Simulation summary

compound  system  functional  remark  result
a-InGaZnO₄ (cooling rate 270 K/ps)  O atom (bonded to 1 In, 1 Ga and 2 Zn; 3.89 Å from the defect) at interstitial H (charge +1; as a hydroxyl; nearest metals Zn at 2.3 Å, In at 2.5 Å, Zn at 2.8 Å, In at 2.9 Å and Zn at 3.1 Å)  DFT (r2SCAN)  such values missed their lab check; a learned potential made the glass; the sign means little, as η is near 1  ¹⁷O C_Q -2.21 MHz; electric-field-gradient (EFG) asymmetry η 0.96
non-crystalline In–Ga–Zn oxide with [In]:[Ga]:[Zn] = 5:1:6  O atom (bonded to 2 In, 1 Ga and 1 Zn; 3.56 Å from the defect) at interstitial H (charge +1; as a hydroxyl; nearest metals Zn at 2.6 Å, Ga at 2.7 Å, Zn at 2.8 Å, Zn at 2.8 Å and In at 2.9 Å)  HSE06 on r2SCAN geometries  such values missed their lab check; a learned potential made the glass  ¹⁷O C_Q 1.54 MHz